Simulation summary

Compound & Symmetry & System & Theory & ρ₀λ product along a (constant mean free path approximation) [×10⁻¹⁶ Ω m²] & Resistivity–mean free path product for transport along c, constant-λ approximation [×10⁻¹⁶ Ω m²] & Resistivity-mean free path product ρλ in the constant-λ approximation (from the orientationally averaged conductivity) [×10⁻¹⁶ Ω m²] \\
\hline
V₃B₂ & P4/mbm & structure optimized with r2SCAN & HSE06 & 19.7 & 10.5 & 15.2 \\